Simulation summary

In-Ga-Zn oxide (amorphous, 1:4:1 metal atomic ratio), Ga atom (bonded to 5 O; to 6 O without the defect; 3.65 Å from the defect) at an O vacancy holding one H (charge +1; as H on metal; the missing O was bonded to 1 In, 2 Ga and 1 Zn; nearest metals Ga at 1.8 Å, In at 2.3 Å, Ga at 2.8 Å, Zn at 2.9 Å and Zn at 3.2 Å)
functional: LAK on r²SCAN geometries
remark: such values missed their lab check; a learned potential made the glass
⁷¹Ga quadrupolar coupling constant C_Q: 19.7 MHz

a-GaZnO (Ga:Zn = 5:1), Ga atom (with a share of the trapped electrons; neighbours O at 1.85, 1.88 and 1.90 Å; nearest metal Ga at 2.45 Å; 1.61 Å from the defect) at an O vacancy (charge 0; the missing O was bonded to 2 Ga and 1 Zn; nearest metals Ga at 1.6 Å, Ga at 1.6 Å, Zn at 2.3 Å, Ga at 2.9 Å and Ga at 3.2 Å)
functional: r2SCAN
remark: such values missed their lab check; a learned potential made the glass
⁷¹Ga quadrupolar coupling constant C_Q: -19.7 MHz
quadrupole asymmetry parameter η: 0.59

In-Ga-Zn oxide (amorphous, 3:2:1 metal atomic ratio), Ga atom (bonded to 4 O; 2.95 Å from the defect) (the lower in coupling of 2 such) at an O vacancy (charge +2; the missing O was bonded to 1 In and 2 Ga; nearest metals Ga at 1.7 Å, In at 2.3 Å, Ga at 2.9 Å, Ga at 3.0 Å and In at 3.5 Å)
functional: LAK on r²SCAN geometries
remark: such values missed their lab check; a learned potential made the glass; the sign means little, as η is near 1
⁷¹Ga quadrupolar coupling constant C_Q: -13.0 MHz

amorphous-phase InGaZnO4, Ga atom (with a share of the trapped electrons; neighbours O at 1.92, 1.93 and 2.00 Å; H at 1.96 Å; nearest metal Ga at 2.49 Å; 1.47 Å from the defect) at an O vacancy holding one H (charge -1; as H on metal; the missing O was bonded to 2 Ga and 1 Zn; nearest metals Ga at 1.5 Å, Ga at 1.5 Å, Zn at 2.0 Å, Zn at 3.8 Å and In at 3.8 Å)
functional: r2SCAN
remark: such values missed their lab check; a learned potential made the glass; metals trap two of the electrons, and in HSE06 such forms are almost never as stable as charge +1
⁷¹Ga quadrupolar coupling constant C_Q: -16.2 MHz
quadrupole asymmetry parameter η: 0.42